{"formula": "(101̄0) Cd₃S₂Se surface", "sg": "P6₃mc", "case": "7.3 Å slab", "xc": "CHGNet 0.3.0 (machine-learned potential)", "surface energy σ [J/m^2]": 0.18}
{"formula": "intermetallic CrPtPd₆", "sg": "P4/mmm", "case": "V(Pd)⁰ center (site 2 of 2), 32-atom supercell", "xc": "HSE06", "electronic DOS in a window of about ±0.4 eV centered on the Fermi energy [states/eV per atom]": 0.662, "spin polarization near EF [%]": 55.32, "largest local spin magnetic moment μ_spin [μB]": 3.698}
{"formula": "intermetallic MgPd₄Zn₂Ga", "sg": "P4/mmm", "case": "Ga(Zn)⁰ center (next to 4 Mg and 8 Pd), 32-atom supercell", "xc": "vdW-DF-C09", "electronic DOS in a window of about ±0.4 eV centered on the Fermi energy [states/eV per atom]": 0.320}
{"formula": "intermetallic Y₂IrPd₃Ga₄", "sg": "P4̄m2", "case": "Ag(Ir) center, 1 out of 4", "xc": "HSE06", "electronic DOS in a window of about ±0.4 eV centered on the Fermi energy [states/eV per atom]": 0.440}
{"formula": "Co6Al3Ga5", "sg": "Pm", "xc": "MACE-MPA-0 (machine-learned potential)", "atomic volume [Å³ per atom]": 13.1}
{"formula": "intermetallic La₃Co", "sg": "Pnma", "xc": "PBEsol", "atomic volume [Å³ per atom]": 27.6}
{"formula": "Nb4V2C3", "case": "(10-10) film, about 9 Å thick ({11-20} on the underlying hexagonal axes), with Ta for the outermost Nb", "xc": "HSE06", "electronic DOS in a window of about ±0.2 eV centered on the Fermi energy [states/eV per atom]": 0.330, "spin polarization near EF [%]": -1.58, "largest local spin magnetic moment μ_spin [μB]": 1.204}
{"formula": "In₈N₃As₅", "sg": "Pmm2", "case": "In(As)⁰ center (site 2 of 3), 32-atom supercell, referenced to the pure elements", "xc": "PET-OMat-S (machine-learned potential)", "E_f [eV]": 1.54}